{"compound": "AgCu2Al4(10-11) surface", "space_group": "R-3m, No. 166", "system": "12.0 Å film", "method": "HSE", "DOS within ~0.2 eV of EF [states/eV per atom]": 0.313}
{"compound": "AuAgSb(110) surface", "space_group": "F-43m, No. 216", "system": "4.5 Å film", "method": "r2SCAN+SOC", "DOS within ~0.2 eV of EF [states/eV per atom]": 0.505}